When the neutral point defect V_Na in NaPoSe₂ (I4₁/amd) (32-atom supercell) is calculated with DFT (PBEsol), the near-Fermi-level density of states (DOS, window half-width ≈ 0.4 eV) is 0.206 states/eV per atom.

We ran HSE06 hybrid DFT on BaCuZn2 (R-3m) (remark: doubtful: it includes the strain energy of another functional's geometry) and found that its E_f is -0.14 eV per atom.

We ran r2SCAN+D3(BJ) on Hf₂Se₆Ti (C2/m) and found that its volume is 24.1 A^3/atom.

We ran DFT (PBEsol) on a (110) slab of La₂Ni₃ (Cmce) (t_film = 8.8 Å) and found that its work function Φ is 3.00 eV.